## a 6-atom Sn cluster on Si(111), with one H on each top Si atom, lowest heaped or upright form
r2SCAN+rVV10 results
minimum Sn–Sn distance within the cluster: 2.86 Å
distance to the nearest surface H atom: 2.97 Å
Σq_Bader over the cluster atoms: 0.08 e
net Hirshfeld spin moment of the cluster: 0.0 μB
metal–support adhesion energy of the whole cluster, with the free cluster held in its adsorbed shape (positive if bound): 0.44 eV

## clean α-Al₂O₃(0001) surface with an adsorbed Sn_4 cluster, lowest-energy non-flat-lying structure
r2SCAN+rVV10 results
minimum Sn–Sn distance within the cluster: 2.76 Å
distance to the nearest surface O atom: 2.23 Å
Σq_Bader over the cluster atoms: 0.09 e
net Hirshfeld spin moment of the cluster: 0.0 μB
metal–support adhesion energy of the whole cluster, with the free cluster held in its adsorbed shape (positive if bound): 3.20 eV